Simulation summary

crystal, symmetry, case, functional, remark, result
sinoite (Si2N2O), -, "P on the Si site adjacent to an interstitial H atom, charge -1, spin 1/2, about C1 symmetry, nucleus: Si with 1 O at 1.62 Å and 3 N at 1.72 to 1.73 Å, 2.74 Å from the atom with the most spin", hybrid DFT (HSE06), this charge is never the stable one; the isotropic part lacks core polarization, A_iso(²⁹Si) -9.47 MHz; silicon-29 dipolar hyperfine coupling constant (A∥ − A_iso)/2 -0.89 MHz
HF2⁻-mediated Si–N bond breaking in the Si(NH2)(OH)2-NHSiH3 cluster model of silicon nitride in water, -, "3 additional explicit H₂O, etchant at 1 mol L⁻¹, associative reaction path", LC-ωPBE-D3(BJ)/SMD//B3LYP-D4, "this method missed its lab check; the change with temperature is unreliable; probably overstates the barrier, as another protonated group would leave first; ωB97M-V's Si-N barriers are far below those from measured etch rates", "log₁₀(k_TST/s⁻¹) per bond (80 °C, [etchant] = 1 M) 4.1"
bare Ag(111), -, "ordered monolayer of the thiol C10H5F17S (R-SH → RS* + ½ H2, R = 1H,1H,2H,2H-perfluorodecyl), 2.78 molecules per nm², 1 per cell", optB88-vdW on rev-vdW-DF2 geometries, not checked against measurements; noisy by about 0.05 eV, bare-substrate work function 4.79 eV
orthorhombic ZrSi2, "Cmcm, orthorhombic", "antisite disorder, long-range order parameter S = 0.89, with 1 fully ordered and 0 fully disordered, static lattice, directionally averaged", r2SCAN + Kubo-Greenwood on PBEsol geometries, not checked against measurements, residual resistivity ρ0 152 μΩ-cm
the gas-phase reaction AlH3(OH2) → AlH3 + H2O, -, -, ωB97M-V//PBE0-D3(BJ), this method missed its lab check, "ΔH_diss(298 K) of the bond 76.9 kJ mol⁻¹; ΔrG (298 K, 1 bar) 43 kJ mol⁻¹; ΔrG (500 K, 1 bar) 19 kJ mol⁻¹; ΔrG (700 K, 1 bar) -3 kJ mol⁻¹"
bare (0001)-oriented β-Si3N4 surface, -, "C atom (in C2H5Zn; bonded to 2 H, C and Zn, and to Si of the surface) of reacted ZnEt2 (split into C2H5Zn (on N and Si) and C2H5 (on Si)), at a coverage of 0.67/nm²", HSE06 ΔSCF on r2SCAN+rVV10 geometries, "its lab check passed, but had no case like this; the surface is metastable, as it has a lower form; other products may be lower", C 1s XPS binding energy referred to the vacuum level of the surface before adsorption and calibrated to a single measured peak 290.27 eV
solid Al2(C8H5F3NO)2(OtBu)4 (C8H5F3NO has SMILES [O-]C(=Cc1ccccn1)C(F)(F)F), -, "molecular crystal, space group P21/c, 4 formula units per primitive cell", rev-vdW-DF2, -, density ρ 1.340 g cm⁻³; lattice constant along the unique axis 19.898 angstrom
"dried amorphous SiO2, with strained, exposed Si and 1.4 free OH per nm²", -, "C atom (in C4H10Al; bonded to 2 H, C and Al; one of 2 alike) of reacted AlEt3 (split into C4H10Al (on O) and C2H5 (on Si)), coverage 0.69 per nm²", r2SCAN ΔSCF on r2SCAN+rVV10 geometries, "not checked against measurements; one small patch, and a learned potential made the glass; the surface is metastable, as it has a lower form; other products may be lower", "carbon 1s core-electron binding energy shift (ΔCEBE) from C bonded to 2 H, C and Al in an isolated Al(C₂H₅)₃ molecule -0.20 eV; initial-state part of the C 1s shift (relative to C bonded to 2 H, C and Al in gaseous AlEt3) 0.56 eV; final-state (screening) part of the C 1s shift (relative to C bonded to 2 H, C and Al in gaseous AlEt3) -0.76 eV"